* SnSc3N2 (P6_3/mmc), neutral Sn_i defect, 36 atoms per supercell, pure elements as reference: r²SCAN-L (remark: doubtful: it includes the strain energy of another functional's geometry) E_form 6.05 eV
* VCu7Ru (Imm2): r²SCAN+D3(BJ)-ATM (remark: doubtful: it includes the strain energy of another functional's geometry) mixing energy relative to VRu8 and VCu8 in the I4/mmm structure 18.14 meV atom⁻¹
* Sr2ZnAsBi (P-1), Cs_Sr defect (3-fold site), site fraction 1/12: DFT (r2SCAN) substitution energy E_sub 2.48 eV
* Ni2Pd (Immm), (100) facet, 5.2-Å-thick slab: DFT (PBEsol) γ_surf 2.32 J/m2